compound, symmetry, case, theory, remark, substitution energy [eV]
δ-Pd2Al3, -, "gold-for-palladium substitution, 1 in 12", MS2, doubtful: it includes the strain energy of another functional's geometry, 0.75
ordered WS1.5Te0.5, No. 31, "bromine-for-tellurium substitution, 1 in 4", r2SCAN+rVV10, doubtful: it includes the strain energy of another functional's geometry, 0.53